Simulation summary

| Compound | Symmetry | System | Theory | Remark | Result |
|---|---|---|---|---|---|
| Sn impurity at the Σ7 (321)[$\bar{1}$11] symmetric tilt grain boundary of face-centered cubic Ir | - | solute on the Ir site 3.5 Å away from the interface plane, boundary area of 0.83 nm² per solute atom | DFT (r2SCAN) | this method missed its lab check | segregation energy from a substitutional site in bulk Ir (negative if bound) -0.17 eV |
| the reaction Sc(CH3NCH2)* → Sc* + CH3NCH2* on Sc/Si-terminated ScSi(010) (axes c < a < b) | - | - | r2SCAN+rVV10//rev-vdW-DF2 | the same calculation in rev-vdW-DF2 missed its lab check | activation barrier from the adsorbed reactant 2.03 eV |
| reaction Ru(CH2CHCHCH2)(PhEt)* → Ru(PhEt)* + CH2CHCHCH2* on Ru(0001) precovered with 5.0 O per nm² | - | 1.59 nm² cell, PhEt: ethylbenzene | harmonic transition-state theory on optB88-vdW//rev-vdW-DF2 | the same calculation in rev-vdW-DF2 missed its lab check on clean surfaces' barriers; a pose with a barely broken bond is lower; an adsorbed state may be short-lived; the barrier may be far too high, as the path may not begin at the reactant's lowest pose; DFT didn't follow the whole path; may be too fast, as any rise to the separated fragments isn't counted | log10 of the forward rate constant in s⁻¹ (200 °C) 3.8; log10 of the forward rate constant in s⁻¹ (300 °C) 5.6; log10 of the forward rate constant in s⁻¹ (400 °C) 6.9 |
| cubic gallium monoarsenide | - | O dopant on an As site next to a Sn dopant on a Ga site, charge +1, spin 1/2, about C3v symmetry, nucleus: As with 4 Ga at 2.44 to 2.46 Å, 4.81 Å from the atom with the most spin, mean of 3 alike | hybrid DFT (HSE06) | this charge is never the stable one; rough, as it's sensitive to the k-mesh | quadrupole coupling eQVzz/h of ⁷⁵As -7.22 MHz; field-gradient asymmetry η 0.77 |
| indium zinc oxide (amorphous, 1 In per 1 Zn) | - | O atom (bonded to 1 In and 2 Zn; 2.74 Å from the defect) at interstitial H (charge +1; as a hydroxyl; nearest metals In at 2.4 Å, Zn at 2.4 Å, In at 2.7 Å, Zn at 2.7 Å and In at 2.7 Å) | HSE06 on r2SCAN geometries | such values missed their lab check; a learned potential made the glass | quadrupole coupling C_Q of ¹⁷O 2.31 MHz |
| HfB$_{2}$ (hafnium diboride) | P6/mmm, no. 191 | Ti dopant on a Hf site, chemical-potential range limited by precipitation of the pure elements or by vacancies forming spontaneously, without other compounds as competing phases | RPBE on r2SCAN geometries | not checked against measurements; may not be converged with the cell's size | solution energy (Hf-rich, Ti from bulk Ti) 0.08 eV; solution energy (B-rich, Ti from bulk Ti) -2.86 eV |
| added Ti atom in a-Al$_{3}$O$_{3}$N | - | q = 0, average of the lowest-energy sites of the cells | DFT (r2SCAN) | not checked against measurements; a learned potential made the glass | solution energy (against bulk Ti) 1.88 eV; solution energy (against a free Ti atom) -2.77 eV |
| a-In–Ga–Zn–O with cation ratio In:Ga:Zn = 3:1:1 | - | In atom (bonded to 6 O; 3.55 Å from the defect) at an O vacancy (charge +2; the missing O was bonded to 2 In and 1 Ga; nearest metals Ga at 1.8 Å, In at 2.0 Å, In at 2.5 Å, In at 3.4 Å and Zn at 3.5 Å) | DFT (r2SCAN) | not checked against measurements; a learned potential made the glass; includes a lasting rearrangement of the glass; without the cell's charged background, about 0.2 eV higher per unit of positive charge; with the core hole its sign may differ | initial-state In 1s binding-energy shift (relative to its element's mean in the defect-free film) 0.06 eV; initial-state In 1s binding-energy shift (relative to the same atom without the defect) 0.39 eV |
| Mo$_{3}$Si (trimolybdenum silicide) | Pm$\bar{3}$n, no. 223 | Ni dopant on a Mo site, chemical-potential range limited by precipitation of the pure elements or by vacancies forming spontaneously, without other compounds as competing phases | optB86b-vdW on r2SCAN geometries | not checked against measurements | solution energy (Mo-rich, Ni from bulk Ni) 1.20 eV; solution energy (Si-rich, Ni from bulk Ni) 0.79 eV |
| amorphous SiOC (9 at.% C, no H, modeled as Si$_{42}$C$_{10}$O$_{64}$) | - | reaction Si-C + H2S → Si-SH + H-C of one molecule with one Si-C bond, one site selected for low TS energy, d(Si–C) = 2.05 Å, attacked Si with 2 O and 2 C neighbors, leaving C with 4 Si, ∠Si–C–Si = 100°, 101°, 113° from the attacked bond | PBE0-D3(BJ) on r2SCAN+rVV10 geometries | the same calculation in r2SCAN+rVV10 missed its lab check on reaction energies; the glass is a bond-switching model | reaction energy (from the free gas and the empty glass, negative if favourable) 0.08 eV |
| 4H-carborundum | - | Fe dopant on a Si site, Si(h) site, total magnetization 3 μ_B (q = +1) and 4 μ_B (q = 0) | hybrid DFT (HSE06) | the spin is unsure; from an extrapolated curve; such barriers missed their lab check, and real ones can be far lower | classical capture barrier from the configuration-coordinate curves (hole capture at charge 0) 0.04 eV |
| homogeneous gas reaction in which Zr(CH$_{3}$)F$_{3}$ and Al(CH$_{3}$)$_{3}$ swap ligands to yield Zr(CH$_{3}$)$_{2}$F$_{2}$ and Al(CH$_{3}$)$_{2}$F | - | - | CCSD(T)//ωB97X-D3(BJ) | not checked against measurements | reaction enthalpy at 298 K 23.4 kJ/mol |
| product complex (PC) of the gas-phase protolysis reaction Sn(N(CH$_{3}$)$_{2}$)4 + HI → Sn(N(CH$_{3}$)$_{2}$)3I + HN(CH$_{3}$)$_{2}$ | - | singlet state | ωB97X-D3(BJ) | - | H-N distance (bond that the reaction forms) 1.02 Å; H-N Mayer bond order (bond that the reaction forms) 0.95 |
| pseudomorphic Si0.5Ge0.5 on Si(001) | - | Ge atom (bonded to 3 Si at 2.40 to 2.66 Å and 1 Ge at 2.44 Å; 3.5 Å from the defect's centre; 0.9 Å into the Si0.5Ge0.5 from the interface) at a Ge vacancy (charge -2; 3.5 Å into the Si0.5Ge0.5 from the interface) in a stack | hybrid DFT (HSE06) | one small model of the interface | intrinsic-atomic-orbital (IAO) charge of Ge (ground state) -0.16 e |
| hydroxylated α-cristobalite SiO$_{2}$(101) (single silanols, 4.9 OH/nm²) | - | band of the bend of NH bonded to Hf and N (the lower in wavenumber of 2 such; one mode per cell) at the reacting site after the step O-HfCl3* + Me2NNH2 → O-HfCl2(NHNMe2)* + HCl (earlier: HfCl4 binds at O-H and loses Cl as HCl), cell covering 1.6 square nanometres | r2SCAN+rVV10 | such values missed their lab check in r2SCAN+rVV10; the product may have lower forms; less sure, as it couples to atoms that were held | harmonic wavenumber 346 cm-1; harmonic wavenumber with D in place of H 253 cm-1 |
| β-trisilicon tetranitride | - | O dopant on a N site next to a N vacancy, N sites: CN = 3 to Si, d$_{avg}$ = 1.73 Å, and CN = 3 to Si, d$_{avg}$ = 1.74 Å, M = 1 μB (q = -1), 0 μB (q = -2) | HISS | such values missed their lab check | relaxation energy (charge -1, from the geometry of charge -2) 1.04 eV; Huang Rhys factor (charge -1, from the geometry of charge -2) 26; effective phonon energy (charge -1, along the -1/-2 configuration coordinate) 34 meV; relaxation energy (charge -2, from the geometry of charge -1) 0.88 eV; Huang Rhys factor (charge -2, from the geometry of charge -1) 20; effective phonon energy (charge -2, along the -1/-2 configuration coordinate) 37 meV |
| tetragonal strontium titanium oxide | I4/mcm, no. 140 | Os dopant on a Ti site, total spin moment of 2 μB in the +2 charge state and 3 μB in the +1 charge state | hybrid DFT (HSE06) | depends on the cell's size; may include a distortion of the host itself | mass-weighted displacement ΔQ between the charge states (+2/+1) 1.54 amu^½ Å; largest displacement of an atom between the charge states (+2/+1) 0.07 Å |
| reaction Ti(CH3)Cp2* → Ti(CH3)(Cp)* + (Cp)* on Si/Ti-terminated Ti5Si3(0001) | - | - | rev-vdW-DF2 | the program warned about an electronic state; an earlier saddle may be higher | Ti-C distance in the transition state (breaking bond) 2.98 Å; magnitude of the transition state's imaginary frequency (rigid slab) 114 cm-1; net Bader charge on the adsorbate in the transition state -0.92 e; zero-point correction to the forward barrier 0.08 eV |
| gas-phase oxidative addition Ru(CH3)Cp(CO) + CH4 → RuH(CH3)2Cp(CO) | - | - | PW6B95-D3(BJ)//ωB97X-D3(BJ) | the same calculation in ωB97M-V missed its lab check on activation energies; one step's saddle wasn't found in DFT | transition-state enthalpy at 298 K (relative to the separated reactants, singlet path, step 2 of 2) 21.1 kJ/mol |
| one N atom on free-standing monolayer 1H-WS2 with one S vacancy in the upper face | - | - | RPBE-D3(0) on r2SCAN+rVV10 geometries | barely checked against measurements | binding energy (at its deepest site, against the free atom, positive if bound) 6.10 eV; energy relative to ½ N2 (at its deepest site) -1.07 eV; energy relative to an adatom on the pristine sheet (at its deepest site) -4.87 eV |
| otherwise H-covered Ge(110) | - | reaction Ga(C2H5)3(g) → Ga(C2H5)2* + C2H5* (dissociative adsorption) at two bonded surface atoms (bare Ge and bare Ge), 1.36 nm² cell | rev-vdW-DF2//r2SCAN+rVV10 | r2SCAN+rVV10 missed its lab check on barriers; a lower path may exist | activation barrier (from the adsorbed state) 0.26 eV; transition-state energy (relative to the separated reactants) -0.43 eV; reverse barrier 1.32 eV; overall barrier (largest rise from any state to a later one) 0.26 eV |
| hafnon (hafnium(IV) silicate) | - | Fe interstitial | r2SCAN with HSE06 band edges | a lower state may be missing; a charge may not be stable; the carriers may be the host's own | highest stable charge 4 e |
| the reaction AlH3(N(CH3)3)* → AlH2(N(CH3)3)* + H* on Mo(110) precovered with 5.3 I per nm² | - | 1.12 nm² cell | r2SCAN+rVV10//rev-vdW-DF2 | the same calculation in rev-vdW-DF2 missed its lab check on clean surfaces' barriers | energy of the transition state relative to the gas-phase reactant -2.47 eV; energy of the transition state less that on the clean surface, both relative to the gas 1.41 eV |
| single Ca atom on freestanding 1T-PtS$_{2}$ monolayer with two S vacancies at nearest sites on opposite faces | - | - | RPBE on r2SCAN+rVV10 geometries | the same calculation in r2SCAN+rVV10 missed its lab check; the empty opening is metastable | binding energy (at its deepest site, against the free atom, positive if bound) 4.10 eV; energy relative to the free atom (at the transition state for passing through) -1.81 eV; energy relative to an adatom on the pristine sheet (at its deepest site) -2.04 eV; energy relative to an adatom on the pristine sheet (at the transition state for passing through) 0.25 eV |